When an In atom (neighbours O at 2.12, 2.12, 2.16, 2.16, 2.18 and 2.57 Å; nearest metal Ga at 2.86 Å; 4.51 Å from the defect) at an O vacancy (charge +1; the missing O was bonded to 1 In, 1 Ga and 2 Zn; nearest metals Ga at 1.9 Å, Zn at 2.0 Å, Zn at 2.3 Å, In at 2.5 Å and Zn at 3.0 Å) in InGaZnO4 (amorphous, quench rate = 3 K/ps) is calculated with LAK on r2SCAN geometries (remark: not checked against measurements; a learned potential made the glass; the isotropic part lacks core polarization; this form is never the stable one in HSE06), the A_iso(¹¹⁵In) is 74.2 MHz, the ¹¹⁵In hyperfine interaction along the principal axis of weakest coupling is 72.7 MHz, the intermediate-magnitude principal value of the ¹¹⁵In hyperfine tensor is 73.1 MHz and the principal ¹¹⁵In hyperfine coupling constant of greatest magnitude is 76.9 MHz.